At the DFT-PBEsol level, Al3BP4 (space group P-4m2) shows a calculated band gap of 0.80 eV.